Crystal  Symmetry  Case  Method  Density of states N(E) averaged over approximately E_F ± 0.2 eV [states/eV per atom]
monoclinic Sn₆AuPdSb₂(100)  C2  t_film = 5.8 Å  MGGAC  0.387
orthorhombic Cu₅IrZr₆(010)  Cmmm  t_film = 20.4 Å  HISS  0.811